Simulation summary

GeSSe, freestanding sheet by HSE (remark: doubtful) → electron affinity 5.32 eV
TlBr, sheet, +0.8% biaxial strain in its plane by r²SCAN → electron affinity 2.34 eV
Ti2Se3S, freestanding sheet, in-plane ε_xx = ε_yy = +3% by PBE+rVV10L → electron affinity 5.70 eV
TiPtS3Se, freestanding sheet by DFT-LDA (remark: doubtful) → electron affinity 5.37 eV
In3GaTe4, freestanding sheet by GGA-PBE → electron affinity 4.18 eV
PbTe, sheet by LAK → electron affinity 3.08 eV
As2Se3, freestanding sheet, uniaxially strained in-plane by +2.4%, normal to a shortest lattice vector, remaining dimensions unchanged by r²SCAN → electron affinity 4.56 eV
In2Ga2Se3Te, sheet, +1.5% biaxial strain in its plane by GGA-PBE (remark: doubtful) → electron affinity 4.23 eV
Mo2S3Se, freestanding sheet by GGA-PBE (remark: doubtful) → electron affinity 4.01 eV
SnBiSbSe4, freestanding sheet by DFT-LDA (remark: doubtful) → electron affinity 5.21 eV
Li3InGa2S6, freestanding sheet by HSE → electron affinity 4.09 eV
CaPb3I8, freestanding sheet by RPBE → electron affinity 3.69 eV
Sb2SeTe2, freestanding sheet by GGA-PBE → electron affinity 4.40 eV
MoS2, sheet, +1.2% biaxial strain in its plane by HSE06@PBE → electron affinity 3.93 eV
TlI, freestanding sheet by r²SCAN → electron affinity 2.26 eV
InTe, freestanding sheet by HSE06@PBE → electron affinity 3.49 eV